compound; case; functional; remark; energy relative to the polar Pca21 phase [meV per formula unit]
tetragonal (P42/nmc) phase of ZrO2 with cation-site Y on 12.5% of cation sites and anion-site F on 6.25% of anion sites; stress-free, one quasi-random Zr28Y4O60F4 cell; PBEsol; the same calculation in r2SCAN+rVV10 missed its lab check; 10.3
monoclinic (P21/c) Hf0.5Zr0.5O2 where Al and Ga occupy 3.12% and 3.12% of the cation sites and compensating vacancies occupy 1.56% of the O sites; stress-free, one quasi-random Hf15Zr15AlGaO63 cell; PBEsol; not checked against measurements; -54.2
P21/c ZrO2 with 3.12% of the cations replaced by Sc and 3.12% by Ta; stress-free, one quasi-random Zr30ScTaO64 cell; LDA; not checked against measurements; -40.6
P21/c monoclinic HfO2 with cation-site V (6.25%) and anion-site N (3.12%); stress-free, one quasi-random Hf30V2O62N2 cell; r2SCAN; not checked against measurements; -64.7